Simulation summary

## Ag2Cu2NiPdSn2 in Pm, 3 + 3 superlattice
PBEsol results
density of electronic states g(E) within roughly 0.4 eV on either side of the Fermi level: 0.406 states/eV per atom

## Ir2Cu3Ni3 in P2/m, 1 + 1 superlattice
LDA results
density of electronic states g(E) within roughly 0.4 eV on either side of the Fermi level: 1.239 states/eV per atom